First-principles data

1. NaLiSr2F6 (Fm-3m): GW (G0W0 from r²SCAN) calculated band gap 11.08 eV
2. Cs3As7 (P21/m): DFT-HSE06 calculated band gap 2.04 eV
3. potassium alanate (KAlH4) (Cmcm): DFT-HSE06 calculated band gap 6.29 eV
4. Cs2Nb3Tc3Te6 (P-6): DFT-HSE06 calculated band gap 1.06 eV